Calculations on a neutral Zr_i center in hexagonal ZrHfCS [P6_3mc] (supercell of 32 atoms) with r²SCAN+SOC yield a density of states N(E) averaged over approximately EF ± 0.4 eV of 0.298 states/eV per atom.
With GGA-PBEsol, we obtain for MgHgPbSiP4 [I-4] a formation energy per atom of -0.10 eV atom⁻¹.
Calculations on a neutral V_P center (next to 3 Al and 1 Ga) in trigonal Al3Ga2InP6 [P3m1] (supercell of 48 atoms) with r²SCAN+rVV10 (remark: doubtful) yield a net magnetic moment of the simulation cell (spin only) of 0.996 μB.
With GW (G0W0 from r²SCAN), we obtain for tetragonal AlB4N5 [I-4] a computed width of the largest electronic gap close to EF of 5.575 eV and a computed gap between the highest occupied and lowest unoccupied levels of 5.575 eV.
Calculations on the (100) surface of LaGa3Al [I4mm] (11.2 Å film) with DFT-LDA yield a vacuum work function of 3.98 eV.
Calculations on hexagonal SnCdEu(10-10) surface [P6_3mc] (slab thickness = 12.7 Å) with GGA-PBEsol yield a vacuum work function of 4.37 eV.
Calculations on a Fe_W center (next to 4 V and 4 W) in cubic W2VNb [F-43m] (Fe doping level: 25%) with optB88-vdW yield a density of states N(E) averaged over approximately EF ± 0.4 eV of 0.716 states/eV per atom.
With r²SCAN+rVV10, we obtain for Sn substituting for As in Cd3AsI3 [Pm] (1 in 4) a net magnetic moment of the simulation cell (spin only) of 0.999 μB and a maximum spin magnetic moment on a single atom of 0.184 μB.
With GGA-PBEsol, we obtain for Ag substituting for Ta in TaCr2 [Fd-3m] (1 in 8) a density of states N(E) averaged over approximately EF ± 0.4 eV of 0.896 states/eV per atom.
Calculations on beta-iron monoboride(001) surface (slab thickness = 7.9 Å) with GGA-PBEsol yield a density of states N(E) averaged over approximately EF ± 0.2 eV of 0.677 states/eV per atom, a spin polarization ratio near the Fermi energy of -43.70 % and a maximum spin magnetic moment on a single atom of 1.848 μB.
Calculations on a neutral V_Sc center (site 1 of 2) in monoclinic scandium(III) sulfide [C2/c] (Sc-rich limit, 30-atom supercell) with GGA-PBEsol (remark: doubtful) yield a formation energy E_f of 8.41 eV.
With HSE, we obtain for tetragonal Ir2SrGe2(100) surface [I4/mmm] (slab thickness = 8.4 Å) a computed VBM–CBM gap of 0.00 eV.
With r²SCAN, we obtain for tetragonal ScLa4 [I4/mmm] a V/N of 34.4 Å3/atom.
Calculations on the (010) surface of La6PAs5 [C2/m] (12.9 Å film) with HSE yield a computed VBM–CBM gap of 0.15 eV.
Calculations on orthorhombic V2La2SrBaO8 [Amm2] with WC (remark: doubtful: it includes the strain energy of another functional's geometry) yield a formation energy per atom of -3.09 eV atom⁻¹.
Calculations on orthorhombic V3TiO8 [Immm] with GGA-PBEsol yield a V/N of 9.8 Å3/atom.